one-shot HSE06 on r2SCAN+rVV10 orbitals and geometries gives a polar o-phase (Pca21) HfO2 (101) film with 6 layers of metal ions and vacuum on both sides (polar axis c, bare) (remark: not checked against measurements; it may have no barrier to the lower form; only metastable; the k-mesh can miss a band edge) an ionisation energy (polarization's positive face) of 5.22 eV, an ionisation energy (polarization's negative face) of 7.31 eV, an electron affinity (polarization's positive face) of 1.41 eV, an electron affinity (polarization's negative face) of 3.49 eV and a theoretical band gap (counting any surface states) of 3.81 eV.

r2SCAN+rVV10 gives an isolated slab with 5 metal-atom layers built from bulk P42/nmc Hf0.5Zr0.5O2 in the (101) orientation (indexed on a 3.6 × 3.6 × 5.2 Å cell, Hf and Zr in alternate planes, with 1 HCl taken up on each face per 45 Å² cell) (remark: not checked against measurements; sensitive to the arrangement of H; the k-mesh can miss a band edge) an ionisation energy (mean of both faces) of 7.63 eV, an electron affinity (mean of both faces) of 3.24 eV and a theoretical band gap (counting any surface states) of 4.40 eV.